DFT results

When Ti on Si's site in 27R-SiC (space group R3m) (site 3a at 0 0 0.3, in the growth that favours it most) is calculated with r²SCAN with HSE06 band edges, the formation energy in the 0 charge state with the Fermi level at the valence band maximum is 2.24 eV, the formation energy in the -1 charge state with the Fermi level at the valence band maximum is 5.41 eV and the formation energy in the -2 charge state with the Fermi level at the valence band maximum is 8.95 eV.
When a (001)-oriented K3CaHP2O8 surface (space group C2/m, #12) (terminated by half a layer of KH over O, from the bulk band edges) is calculated with r²SCAN, the valence band maximum below the vacuum level is 5.51 eV.